{"compound": "(0001) face of beta-Si3N4 carrying 6.0 NH2 sites and 6.0 NH sites per nm²", "system": "band of the antisymmetric Si-N stretch of NH2 bonded to two Si (one mode per cell) at the reacting site before the step N-MoF5* + NH3 → N-MoF4(NH2)* + HF (earlier: MoF6 binds at N-H and loses F as HF; one surface proton had also moved), computational cell 1.5 nm² in area", "method": "r²SCAN+rVV10", "average bond length for the stretching mode [Å]": 1.825, "longitudinal interatomic force constant (Cartesian IFC) of the bond [eV/Å²]": 9.7}
{"compound": "adsorbate-free α-Al2O3(0001)", "system": "band of the antisymmetric C-H stretch of CH3 bonded to Si (mixed with the antisymmetric C-H stretch of CH3 bonded to N; 4 modes per cell) at the reacting site after the step SiMe2(NMe2)2 → SiMe2(NMe2)* + NMe2*, computational cell 1.4 nm² in area", "method": "PBEsol", "remark": "other bonds also changed, which the equation doesn't show; the product may have lower forms", "average bond length for the stretching mode [Å]": 1.104}
{"compound": "OH-terminated amorphous SiO2 (4.1 OH nm⁻²)", "system": "band of the Hf-N stretch of N bonded to two C and Hf (mixed with the rock of CH3 bonded to C; the higher in wavenumber of 2 such; one mode per cell) at the reacting site before the step O-H* + O-Hf(NEtMe)3* → (O)2Hf(NEtMe)2* + HNEtMe (earlier: Hf(NEtMe)4 binds at O-H and loses NEtMe as HNEtMe), computational cell 1.5 nm² in area", "method": "PBEsol", "remark": "one small patch, and a learned potential made the glass", "average bond length for the stretching mode [Å]": 2.005}
{"compound": "clean monoclinic HfO2(-111) surface", "system": "band of the antisymmetric Mo-Cl stretch of Cl bonded to Hf and Mo (mixed with the skeletal bend at Mo bonded to four Cl and two O; one mode per cell) at the reacting site after the step MoCl5 → MoCl4* + Cl*, computational cell 1.3 nm² in area", "method": "PBEsol", "remark": "the product may have lower forms", "average bond length for the stretching mode [Å]": 2.391}
{"compound": "bare Ir(111)", "system": "band of the Ir-F stretch of F bonded to Ir (mixed with the skeletal bend at B bonded to two F and Ir; one mode per cell) at the reacting site before the step F* + BF2* → BF3 (earlier: BF3 dissociates at its bond to F), 1.0 nm² cell", "method": "r²SCAN+rVV10", "average bond length for the stretching mode [Å]": 1.977, "longitudinal interatomic force constant (Cartesian IFC) of the bond [eV/Å²]": 15.1, "fraction of the band's vibrational character from the assigned motion [%]": 72}
{"compound": "OH-terminated amorphous InGaZnO4 (6.9 OH nm⁻²)", "system": "band of the Al-Cl stretch of Cl bonded to Al (one mode per cell) at the reacting site before the step O-AlCl2* + H2O → O-AlCl(OH)* + HCl (earlier: AlCl3 monomer binds at O-H and loses Cl as HCl), computational cell 1.2 nm² in area", "method": "PBEsol", "remark": "one small patch, and a learned potential made the glass", "average bond length for the stretching mode [Å]": 2.103}
{"compound": "(SH + H)/Ge(100)-(2×1) with one pair on every dimer and all pairs oriented alike along the row", "system": "band of the S-H stretch of SH bonded to Ge (mixed with the S-H stretch of weakly hydrogen-bonded SH bonded to Ge; 2 modes per cell) at the reacting site before the step S-H* + Hf(NMe2)4 → S-Hf(NMe2)3* + HNMe2, computational cell 1.3 nm² in area", "method": "PBEsol", "average bond length for the stretching mode [Å]": 1.363}
{"compound": "clean Mo(110)", "system": "band of the antisymmetric C-H stretch of CH3 bonded to Si (2 modes per cell) at the reacting site before the step F* + SiMe3* → SiMe3F (earlier: SiMe3F dissociates at its bond to F), computational cell 1.1 nm² in area", "method": "PBEsol", "average bond length for the stretching mode [Å]": 1.103}
{"compound": "otherwise hydrogen-terminated Si(110) surface", "system": "band of the Si-H stretch of SiH3 bonded to Si (the higher in wavenumber of 2 such; one mode per cell) at the reacting site after the step SiH3CH3(g) → SiH3* + CH3* (at two bonded surface atoms (bare Si and bare Si)), computational cell 1.3 nm² in area", "method": "rev-vdW-DF2", "remark": "the product may have lower forms", "average bond length for the stretching mode [Å]": 1.491}
{"compound": "GaN(0001) with Ga on-top site coverages θ(NH2) = 0.75 and θ(NH3) = 0.25", "system": "band of the Ga-N stretch of NH2 bonded to Ga (mixed with the torsion of NH2 bonded to Ga; 11 modes per cell), computational cell 1.0 nm² in area", "method": "r²SCAN+rVV10", "remark": "the slab has an unscreened polarization field", "average bond length for the stretching mode [Å]": 1.921, "longitudinal interatomic force constant (Cartesian IFC) of the bond [eV/Å²]": 11.2, "fraction of the band's vibrational character from the assigned motion [%]": 75}
{"compound": "bare Ru(0001)", "system": "band of the symmetric Ru-N stretch of N bonded to two C and two Ru (mixed with the motion of the slab's own bonds; one mode per cell) at the reacting site before the step NMe2* → MeN=CH2* + H* (earlier: NMe2 is adsorbed alone), 1.0 nm² cell", "method": "PBEsol", "average bond length for the stretching mode [Å]": 2.118}